Measurements on unstrained Ge2Sb2Te5 (hexagonal, P-3m1) find an optical gap of 0.5 eV. With DFT (PBEsol), we obtain for Ge₂Sb₂Te₅ (GST225) (No. 8) (biaxially strained by -2% in the (001) plane) a theoretical Eg of 0.00 eV.
With DFT (LDA), we obtain for ordered Zr₀.₅Ti₀.₅Cl₄ (No. 3) a mean atomic volume of 23.3 Å^3/atom.